Computed values

At the HSE06 on r²SCAN geometries level, an O atom (bonded to 1 In and 3 Zn; 3.84 Å from the defect) at an O vacancy (charge +2; the missing O was bonded to 1 In, 1 Ga and 1 Zn; nearest metals In at 1.9 Å, Zn at 2.0 Å, Ga at 2.5 Å, Ga at 3.1 Å and Ga at 3.3 Å) in a-InGaZnO4 (cooling rate 270 K/ps) (remark: such values missed their lab check; a learned potential made the glass) shows a C_Q(¹⁷O) of 2.25 MHz.